Calculations on CoIn3 in P42/mnm (partner: TiO2(110)) with a learned potential, on a structure that it relaxed and DFT didn't yield a work of adhesion to rutile TiO2(110) by a learned potential, on a structure that it relaxed and DFT didn't of 0.56 J/m² and a wetting ratio with rutile TiO2(110) by a learned potential, on a structure that it relaxed and DFT didn't of 0.25.